First-principles data

When Cs2NaCrF6 in Fm-3m is calculated with PBEsol+DMFT, the max. long-lived d moment (PM state) is 2.932 Bohr magnetons and the largest instantaneous d-shell magnetic moment is 3.014 Bohr magnetons. We ran PET-OMAD-S (machine-learned potential) on Cs$_{4}$BeP$_{2}$ in No. 166 and found that its cell volume per atom is 39 Å^3/atom. We ran TM on a neutral B vacancy in Hf3B2Bi in P63/mmc (36-atom cell, from the pure elements) (remark: doubtful: it includes the strain energy of another functional's geometry) and found that its formation energy E$_{f}$ is 1.6 eV. When Fr$_{2}$NbSeBr$_{5}$(100) surface in No. 107 (11.3 Å thick film) is calculated with hybrid DFT (HSE06), the E$_{vac}$ − E$_{VBM}$ is 6.7 eV. We ran DFT-LDA on Ge on the Al site (next to 6 Al, 4 Ni and 4 Ru) in RuRhNiAl$_{3}$ in No. 99 (1 out of 12) and found that its electronic density of states near the Fermi level (within about 0.4 eV) is 0.317 states/eV per atom. We ran rMS-RPBEl on Ca$_{3}$Mg$_{4}$(0001) surface in No. 176 (13.6 Å thick film) and found that its theoretical bandgap energy is 0.0 eV. We ran SevenNet-l3i5 (machine-learned potential) on Ti$_{3}$Cu$_{4}$Al$_{2}$(11-20) surface in No. 164 (8.5 Å thick film) and found that its surface energy per unit area is 1.5 J/m^2. When a neutral Ba vacancy in Ba$_{2}$CuO$_{2}$F in No. 166 (supercell size: 42 atoms) is calculated with N12, the net spin magnetization integrated over the cell is 1.999 Bohr magnetons and the largest local spin magnetic moment μ$_{spin}$ is 0.190 Bohr magnetons.